First-principles data

LiPN₂ (space group Pna2₁, orthorhombic), (010) slab | r2SCAN | surface energy 1.96 J/m²
Ga₄CoTh (space group Cmcm, orthorhombic), (010) slab, alternative slab cut, spin polarization off | r²SCAN+rVV10 | surface energy 1.56 J/m²
RhCoO₃ (space group Pna2₁, orthorhombic), (112) slab, without spin polarization | r2SCAN (remark: may be polar) | surface energy 2.10 J/m²
Li2La3Rh7 (space group R-3m), (0001) surface | r2SCAN | surface energy 1.09 J/m²